Q: What does PBEsol on HSE06 geometries give for the In(Si)-v(Si) associate in Si (charge -1, spin 1, about D3d symmetry, nucleus: Si with 4 Si at 2.36 to 2.38 Å, 3.94 Å from the atom with the most spin, mean of 6 alike) (remark: the isotropic part lacks core polarization)?
A: The ²⁹Si isotropic hyperfine coupling constant is -4.97 MHz and the silicon-29 dipolar hyperfine coupling constant (A∥ − A_iso)/2 is -0.73 MHz.